DFT results

transition-state theory on ωB97M-V//r2SCAN+rVV10 run on OH-terminated α-cristobalite SiO₂(101), 4.9 single SiOH/nm², reaction O-Co(C5H5)* + NH3 → O-Co(NH2)* + CpH (co-reactant's ligand exchange; following O-H* + CoCp2 → O-Co(C5H5)* + CpH; the grafted Co is bonded to one O and one OH of the surface), periodic surface cell, 1.63 nm² (remark: r2SCAN+rVV10 missed its lab check on barriers; a spin crossing wasn't calculated; its electronic state is in doubt; the products lie above the transition state; the reference surface isn't in its lowest form) finished: log10(rate/s⁻¹) per free site from the gas at 1 Torr, 300 °C = -6.6, log10(rate/s⁻¹) per free site from the gas at 1 Torr, 400 °C = -5.6